First-principles data

With DFT (PBEsol), we obtain for a neutral Y-site vacancy in a sheet of YI3 (32-atom cell) (remark: doubtful) a net spin moment of the cell of 0.397 μB and a largest spin moment on one atom of 0.083 μB. With HSEsol, we obtain for a neutral Ti-site vacancy (next to 2 C and 4 N) in Ti4CrCN4 (C2/m, #12) (30-atom cell) (remark: not the ground state) a net spin moment of the cell of 6.543 μB and a largest spin moment on one atom of 2.499 μB. With PBEsol+U, we obtain for Sr on the Nb site in fergusonite YNbO4 (1 in 4) a net spin moment of the cell of 3 μB and a largest spin moment on one atom of 0.554 μB. With r2SCAN meta-GGA, we obtain for As on the Se site (site 2 of 3) in Na2GeSe3 (P21/c, #14) (1 in 24) a net spin moment of the cell of 1 μB and a largest spin moment on one atom of 0.389 μB. Calculations on Ir on the Ni site in ilmenite-type NiTiO3 (1 in 8) with r2SCAN meta-GGA yield a net spin moment of the cell of 13 μB and a largest spin moment on one atom of 1.629 μB. Calculations on Zn on the Al site in GdAlO3 perovskite (1 in 8) with r2SCAN meta-GGA yield a net spin moment of the cell of 57 μB and a largest spin moment on one atom of 6.928 μB. Calculations on a neutral K-site vacancy (10-fold site) in K3MnH5 (I4/mcm, #140) (36-atom cell) with DFT (PBEsol) (remark: not the ground state) yield a net spin moment of the cell of 19 μB and a largest spin moment on one atom of 3.416 μB. Calculations on Te on the Nb site in ilmenite-type LiNbO3 (1 in 8) with DFT-LDA yield a net spin moment of the cell of 0.999 μB and a largest spin moment on one atom of 0.166 μB. Calculations on Si on the Se site in wurtzite MgSe (P63mc, #186) (1 in 36) with DFT-LDA yield a net spin moment of the cell of 2.004 μB and a largest spin moment on one atom of 0.404 μB. With DFT (PBEsol), we obtain for Bi on the Te site in a sheet of MoSeTe (1 in 12) (remark: doubtful) a net spin moment of the cell of 0.500 μB and a largest spin moment on one atom of 0.087 μB. Calculations on Sb on the Al site in gamma′-Ni3Al (1 in 8) with HSE06 hybrid DFT (remark: doubtful) yield a net spin moment of the cell of 10.58 μB. With HSE03, we obtain for C on the N site in Mn3GaN (R-3m, #166) (1 in 7) a net spin moment of the cell of 66.59 μB and a largest spin moment on one atom of 3.009 μB. Calculations on In on the Ge site (6-fold site) in SrGe2O5 (C2/c, #15) (1 in 8) with r2SCAN meta-GGA yield a net spin moment of the cell of 1 μB and a largest spin moment on one atom of 0.272 μB. With BEEF-vdW, we obtain for As on the Te site (next to 1 Cd and 3 Hg) in ordered Cd0.6Hg0.4Se0.2Te0.8 (R3m, #160) (1 in 16) (remark: doubtful: the moment doesn't fit the electron count, so bands are partly filled on this k-mesh) a net spin moment of the cell of 0.621 μB and a largest spin moment on one atom of 0.059 μB. With vdW-DF2, we obtain for W on the Ag site in orthorhombic AgCNS (12.5% W) (remark: doubtful) a net spin moment of the cell of 1 μB and a largest spin moment on one atom of 0.414 μB. With DFT (PBEsol), we obtain for Sc on the Cu site in chalcopyrite-type CuPN2 (1 in 8) a net spin moment of the cell of 0.085 μB and a largest spin moment on one atom of 0.028 μB. Calculations on Ga on the Ta site in wolframite-type ScTaO4 (1 in 4) with WC yield a net spin moment of the cell of 2 μB and a largest spin moment on one atom of 0.703 μB. Calculations on Co substituting for Zn in chalcopyrite ZnSnP2 (I-42d) (25% Co) with r2SCAN meta-GGA yield a net spin moment of the cell of 3 μB and a largest spin moment on one atom of 2.175 μB. Calculations on a neutral Sb vacancy (site 3 of 3) in GaAl5As3Sb3 (Pm) (24-atom cell) with MGGAC (remark: doubtful) yield a net spin moment of the cell of 0.333 μB and a largest spin moment on one atom of 0.038 μB. Calculations on Si on the As site in ordered AlP0.75As0.25 (P3m1, #156) (1 in 4) with r2SCAN meta-GGA (remark: doubtful: the moment doesn't fit the electron count, so bands are partly filled on this k-mesh) yield a net spin moment of the cell of 0.556 μB and a largest spin moment on one atom of 0.098 μB. With r2SCAN+D3(BJ), we obtain for Sb on the S site in CsIrS2 (P63/mmc, #194) (1 in 16) (remark: doubtful: the moment doesn't fit the electron count, so bands are partly filled on this k-mesh) a net spin moment of the cell of 0.778 μB and a largest spin moment on one atom of 0.108 μB. Calculations on Au on the Sn site in Ruddlesden-Popper Ba2SnO4 (1 in 5) with r2SCAN meta-GGA yield a net spin moment of the cell of 1 μB and a largest spin moment on one atom of 0.402 μB. Calculations on Lu on the Mo site in VMoO5 (P4/n, #85) (1 in 4) with DFT (PBEsol) yield a net spin moment of the cell of 0.000 μB and a largest spin moment on one atom of 0.000 μB. With HISS, we obtain for a neutral Ta vacancy (site 2 of 2) in ZrTa2MoS8 (Pmm2) (24-atom cell) (remark: doubtful: the cell, or its vacuum, may be too small for this result) a net spin moment of the cell of 3.001 μB and a largest spin moment on one atom of 1.017 μB.